First-principles data

crystal  symmetry  system  theory  result
Ga<sub>2</sub>Co  No. 123  cell parameters taken from AgGa<sub>2</sub>  DFT-PBE  average nearest-neighbour interatomic distance 2.618 Å; mean distance between the cobalt site and the 12 closest atoms 2.752 Å
TiZrRuN<sub>3</sub>  No. 156  cell parameters taken from HfZrTiN<sub>3</sub>  DFT-PBEsol  average nearest-neighbour interatomic distance 2.119 Å; mean distance between the ruthenium site and the 6 closest atoms 2.208 Å